Q: What does r2SCAN meta-GGA give for CuMnO₂ (P1̄, triclinic) (-2% biaxial strain parallel to (001))?
A: The electron effective mass is 0.97 mₑ.

Task: estimate the GGA-PBEsol result for La₅As₄Bi (R3̄m, rhombohedral).
Answer: N(E) within ~0.2 eV of E_F 0.213 states/eV per atom

Task: estimate the PET-MAD-S 1.6+D3(BJ) (machine-learned potential) result for In₇GaSb₈ (P4̄m2, tetragonal).
Answer: ΔH_f -0.20 eV/atom

Task: estimate the mTASK result for C₂₀H₂₄N₄O₁₀ (P1̄, triclinic).
Answer: calculated E_g 2.11 eV

Q: What does r2SCAN meta-GGA give for Ba₂Mg₄GaSn₃ (P4̄m2, tetragonal) (uniaxial strain ε = +1.5% along [001])?
A: The volume per atom is 28.6 Å³/atom.

Task: estimate the r2SCAN meta-GGA result for Ti₂Ni₂SiGe (P2₁/m, monoclinic) (at 8 GPa).
Answer: maximum first-shell bond length around nickel 2.938 Å and volume strain ε_V -4.032 %

Q: What does r2SCAN meta-GGA give for Y₃AgPd₂Si₂Ge (Amm2, orthorhombic) (+3% uniaxial deformation along [100], cell otherwise fixed)?
A: The N(E) within ~0.2 eV of E_F is 0.542 states/eV per atom, the E_strain is 8.578 meV per atom and the tension-positive uniaxial stress is 4.641 GPa.

Task: estimate the GFN1-xTB (tight binding) result for HfTi4N5 (I4/mmm).
Answer: bulk modulus B 223 GPa